Simulation summary

formula	symmetry	method	result	lab value
K<sub>4</sub>HgP<sub>2</sub>	R-3m	HSE06	calculated least direct gap 1.78 eV	-
Ca<sub>3</sub>LaAs<sub>3</sub>	R3c	HSE06	calculated least direct gap 1.60 eV	-
BeH(BH<sub>4</sub>)	I2<sub>1</sub>2<sub>1</sub>2<sub>1</sub>	HSE06	calculated least direct gap 7.02 eV	-
Mg<sub>2</sub>Al<sub>4</sub>ZrSiN<sub>8</sub>	P1	HSE06	calculated least direct gap 4.73 eV; calculated band gap with spin-orbit coupling 4.48 eV	-
MoB<sub>2</sub>O<sub>6</sub>	P1	HSE06	calculated least direct gap 4.18 eV	-
Sr<sub>2</sub>O(O<sub>3</sub>)	Cmcm	r2SCAN	calculated least direct gap 2.88 eV	-
HSi2O3F3	P3	HSE06	calculated least direct gap 8.50 eV	-
Li<sub>3</sub>Y<sub>2</sub>InF<sub>12</sub>	P2/c	HSE06	calculated least direct gap 6.94 eV	-
FeVO<sub>4</sub>	Cmcm	HSE06	calculated least direct gap 3.40 eV; density 3.96 g/cm³; energy above competing phases 23 meV/atom	FeVO4 (P-1): optical gap 2.1 eV, density 3650 kg/m³
CuNiF<sub>8</sub>	C2/c	HSE06	calculated least direct gap 1.71 eV	-
MgTa<sub>2</sub>O<sub>4</sub>	Pnnm	HSE06	calculated least direct gap 2.55 eV	-
Cs<sub>4</sub>TiF<sub>10</sub>	C2	HSE06	calculated least direct gap 3.52 eV	-